Calculated properties

Calculations on GeSn (12.5% Sn)/SiGe (84.375% Ge), (001) orientation, at the in-plane lattice constant of Si0.5Ge0.5 with HSE06 with spin–orbit coupling yield a band offset CBM(Si0.15625Ge0.84375) − CBM(Ge0.875Sn0.125) of 0.0800 eV, a band offset VBM(Ge0.875Sn0.125) − VBM(Si0.15625Ge0.84375) of 0.420 eV and a calculated Eg(Si0.15625Ge0.84375) of 0.794 eV.